First-principles data

## PmSe4Tl2Y in P2/m
r2SCAN+rVV10 results
nearest neighbours (Y–Se): 2.88 Å
nearest neighbours (Pm–Se): 2.93 Å
nearest neighbours (Tl–Se): 3.27 Å

## SSe2Y3 in P-3m1
r²SCAN results
nearest neighbours (Y–S): 2.76 Å
nearest neighbours (Y–Se): 2.87 Å

## Br4CsTl2 in Cmcm
r2SCAN+rVV10 results
nearest neighbours (Tl–Br): 2.96 Å
nearest neighbours (Cs–Br): 3.62 Å

## La3Ni7Ge4 in C2/m
r²SCAN results
nearest neighbours (Ni–Ge): 2.32 Å
nearest neighbours (La–Ni): 2.90 Å

## Ac4FeOS6 in Cm
r²SCAN results
nearest neighbours (Fe–S): 2.20 Å
nearest neighbours (Ac–O): 2.45 Å
nearest neighbours (Ac–S): 2.95 Å

## CrFe2Ir in I4/mmm
r²SCAN results
nearest neighbours (Cr–Ir): 2.64 Å
nearest neighbours (Fe–Fe): 2.64 Å

## Au3Ca4Ga in Pmm2
r²SCAN results
nearest neighbours (Au–Ga): 2.74 Å
nearest neighbours (Au–Au): 2.88 Å
nearest neighbours (Ca–Au): 3.06 Å

## BaCuGdSeTe2 in Cmcm
r2SCAN+rVV10 results
nearest neighbours (Cu–Se): 2.55 Å
nearest neighbours (Cu–Te): 2.62 Å
nearest neighbours (Gd–Se): 2.87 Å
nearest neighbours (Ba–Se): 3.29 Å

## CuF12K2Rh3 in C2/m
r²SCAN results
nearest neighbours (Cu–F): 1.97 Å
nearest neighbours (Rh–F): 1.98 Å
nearest neighbours (K–F): 2.66 Å

## CuRb2TaTe4 in Fddd
r2SCAN+rVV10 results
nearest neighbours (Cu–Te): 2.60 Å
nearest neighbours (Ta–Te): 2.62 Å
nearest neighbours (Rb–Te): 3.71 Å

## Ba4IrO10Ti2 in Cmce
r²SCAN results
nearest neighbours (Ti–O): 1.79 Å
nearest neighbours (Ir–O): 1.99 Å
nearest neighbours (Ba–O): 2.68 Å

## Hf5N5O2 in C2/m
r²SCAN results
nearest neighbours (Hf–O): 2.11 Å
nearest neighbours (Hf–N): 2.15 Å